{"formula": "KBaCoH6", "sg": "F-43m, cubic", "case": "Ag_K defect, 1 in 8", "xc": "DFT-HSE06", "calculated width of the largest electronic gap close to EF [eV]": 4.086, "calculated HOMO-LUMO energy gap ΔEHL [eV]": 4.086}
{"formula": "CsC2N5", "sg": "C2/c", "xc": "MS-B86bl", "calculated width of the largest electronic gap close to EF [eV]": 4.651, "calculated HOMO-LUMO energy gap ΔEHL [eV]": 4.651}
{"formula": "SrIn2N2", "sg": "P63/mmc, hexagonal", "case": "v_In⁰ defect, 40-atom cell", "xc": "r²SCAN+D3(BJ)", "calculated width of the largest electronic gap close to EF [eV]": 0.335, "calculated HOMO-LUMO energy gap ΔEHL [eV]": 0.000}
{"formula": "HfSnPt2Se8", "sg": "P2/m, monoclinic", "case": "Bi_Hf defect, 1 in 4", "xc": "r²SCAN+D3(BJ)", "calculated width of the largest electronic gap close to EF [eV]": 0.474, "calculated HOMO-LUMO energy gap ΔEHL [eV]": 0.000}
{"formula": "PbN2S2", "sg": "P212121, orthorhombic", "case": "v_N⁰ defect (1-fold site), 40-atom cell", "xc": "DFT-HSE06", "remark": "doubtful", "calculated width of the largest electronic gap close to EF [eV]": 1.118}
{"formula": "zinc-blende BePo", "sg": "F-43m", "case": "neutral Po interstitial, 32-atom cell", "xc": "DFT (LDA)", "remark": "doubtful: the moment doesn't fit the electron count, so bands are partly filled on this k-mesh", "calculated width of the largest electronic gap close to EF [eV]": 0.488, "calculated HOMO-LUMO energy gap ΔEHL [eV]": 0.000}
{"formula": "Ba2CaAl2P4", "sg": "P-1", "case": "Sc substituting for Ca, 1 in 4", "xc": "r²SCAN+SOC", "calculated width of the largest electronic gap close to EF [eV]": 0.551, "calculated HOMO-LUMO energy gap ΔEHL [eV]": 0.000}
{"formula": "Sc3AlO6", "sg": "Cmc21, orthorhombic", "case": "S_O defect (site 2 of 4), 4.17% S", "xc": "DFT-PBEsol", "calculated width of the largest electronic gap close to EF [eV]": 3.760, "calculated HOMO-LUMO energy gap ΔEHL [eV]": 3.760}
{"formula": "coesite (SiO2)", "sg": "C2/c", "case": "H substituting for O (site 2 of 5), 1 in 16", "xc": "WC", "calculated width of the largest electronic gap close to EF [eV]": 3.429, "calculated HOMO-LUMO energy gap ΔEHL [eV]": 0.680, "measured": "undoped SiO2 (amorphous): band gap = 8.9 eV (approximate)"}
{"formula": "Na2MnGeO4", "sg": "Pc, monoclinic", "case": "Cu_Mn defect, 1 in 4", "xc": "DD-r²SCANH", "remark": "doubtful", "calculated width of the largest electronic gap close to EF [eV]": 4.559}
{"formula": "MgVO3", "sg": "Cmcm, orthorhombic", "case": "Mo_Mg defect, 16.7% Mo", "xc": "DFT-PBEsol", "remark": "doubtful", "calculated width of the largest electronic gap close to EF [eV]": 0.460}
{"formula": "stannite-type CZGeS", "case": "W_Ge defect, 1 in 4", "xc": "DFT-HSE06", "calculated width of the largest electronic gap close to EF [eV]": 0.960, "calculated HOMO-LUMO energy gap ΔEHL [eV]": 0.960, "total spin magnetic moment of the cell [Bohr magnetons]": 2, "measured": "undoped Cu2ZnGeS4 (stannite, I-42m): band gap = 2.25 eV (300 K, direct)"}
{"formula": "Al3P2Sb", "sg": "Imm2, orthorhombic", "case": "Sb_P⁰ defect, 54-atom cell", "xc": "DFT-r2SCAN", "calculated width of the largest electronic gap close to EF [eV]": 1.032, "calculated HOMO-LUMO energy gap ΔEHL [eV]": 1.032}
{"formula": "Ba3SrFe2O9", "sg": "P-3m1, trigonal", "xc": "DFT-HSE06", "remark": "not the ground state", "calculated width of the largest electronic gap close to EF [eV]": 1.222, "calculated HOMO-LUMO energy gap ΔEHL [eV]": 1.222, "maximum local spin moment [Bohr magnetons]": 2.800}
{"formula": "CdZn3SeTe3", "sg": "R3m, rhombohedral", "case": "Ga_Cd defect, 1 in 4", "xc": "DFT-PBEsol", "calculated width of the largest electronic gap close to EF [eV]": 0.301, "calculated HOMO-LUMO energy gap ΔEHL [eV]": 0.000}
{"formula": "SnHfGe2O7", "sg": "C2, monoclinic", "case": "Ga_Ge defect, 25% Ga", "xc": "DFT-HSE06", "calculated width of the largest electronic gap close to EF [eV]": 1.873, "calculated HOMO-LUMO energy gap ΔEHL [eV]": 0.696, "total spin magnetic moment of the cell [Bohr magnetons]": 1, "maximum local spin moment [Bohr magnetons]": 0.233}